DFT results

| crystal | system | method | remark | electric quadrupole coupling constant C_Q of the O-17 nucleus [MHz] |
|---|---|---|---|---|
| a-InGaZnO4 (cooling rate 270 K/ps) | O atom (bonded to 1 In and 3 Ga at 1.92 to 2.19 Å), defect-free, melt-quenched sample 4 | LAK on r2SCAN geometries | such values missed their lab check; a learned potential made the glass | -1.35 |